[r2SCAN+rVV10] ferroelectric orthorhombic (Pca2_1) Hf0.5Zr0.5O2(111) sandwiched between short-circuited Ir(111) electrodes, 6 cation planes thick, ordered alloy, fcc Ir strained to fit the film, abrupt single-domain model, polarization counted from cubic fluorite, with 1 O removed for each outermost cation at its top interface, polarized away from the top interface, planes counted from the interface that the polarization points away from (remark: not checked against measurements): layer-averaged cation Bader charge (cation layer 1) = 2.24 e, layer-averaged cation Bader charge (cation layer 2) = 2.67 e, layer-averaged cation Bader charge (cation layer 3) = 2.67 e, layer-averaged cation Bader charge (cation layer 4) = 2.67 e, layer-averaged cation Bader charge (cation layer 5) = 2.67 e, layer-averaged cation Bader charge (cation layer 6) = 2.54 e
[r2SCAN+rVV10] a shorted capacitor of wurtzite Al0.67Sc0.33N (0001) between Mo(110) electrodes, 8 cation planes thick, ordered alloy with zigzag chains of the rarer cation, bcc Mo strained to fit the film, abrupt single-domain model, with 1/3 H added for each outermost cation at its top interface, polarized toward the top interface, planes counted from the interface that the polarization points away from (remark: not checked against measurements): layer-averaged cation Bader charge (cation layer 1) = 2.18 e, layer-averaged cation Bader charge (cation layer 2) = 2.23 e, layer-averaged cation Bader charge (cation layer 3) = 2.22 e, layer-averaged cation Bader charge (cation layer 4) = 2.22 e, layer-averaged cation Bader charge (cation layer 5) = 2.22 e, layer-averaged cation Bader charge (cation layer 6) = 2.22 e
[r2SCAN+rVV10] shorted capacitor of monoclinic (P21/c) Hf0.5Zr0.5O2 (001) between Ni(001) electrodes, 8 cation planes thick, ordered alloy, clamped to the polar phase's lattice, twofold axis a along the polar phase's long axis, fcc Ni strained to fit the film, abrupt single-domain model, planes counted from an interface, mean of both sides (remark: not checked against measurements): layer-averaged cation Bader charge (cation layer 1) = 2.50 e, layer-averaged cation Bader charge (cation layer 2) = 2.66 e, layer-averaged cation Bader charge (cation layer 3) = 2.66 e, layer-averaged cation Bader charge (cation layer 4) = 2.66 e
[r2SCAN+rVV10] short-circuited ZrN(110)/Hf0.5Zr0.5O2(001)/ZrN(110) capacitor with a ferroelectric Pca2_1 film, 8 cation planes thick, ordered alloy, rock-salt ZrN strained to the film, abrupt single-domain model, polarization relative to cubic fluorite, planes numbered from the interface the polarization points away from (remark: not checked against measurements; the electrode is strained by up to 6.4%; an electrode reconstructed): layer-averaged cation Bader charge (cation layer 1) = 2.57 e, layer-averaged cation Bader charge (cation layer 2) = 2.66 e, layer-averaged cation Bader charge (cation layer 3) = 2.67 e, layer-averaged cation Bader charge (cation layer 4) = 2.67 e, layer-averaged cation Bader charge (cation layer 5) = 2.67 e, layer-averaged cation Bader charge (cation layer 6) = 2.66 e